First-principles data

When rutile TiO2 with 1 Mg for Ti and 1 O vacancy in 8 formula units (lowest arrangement found, (101) film clamped to the lattice of MoO2, space group P1, the ideal rutile cell's axes) is calculated with r2SCAN+rVV10 (remark: not checked against measurements; for one orientation of the dopants), the lattice constant a is 4.620 Å, the lattice constant b is 4.849 Å, the lattice constant c is 2.951 Å, the volume per formula unit is 33.00 Å³ and the largest deviation of a cell angle from 90° is 2.5 degrees.